DFT results

Pt$_2$Ta (No. 139), (110) slab, film thickness 11.9 Å by PBEsol => vacuum work function 5.0 eV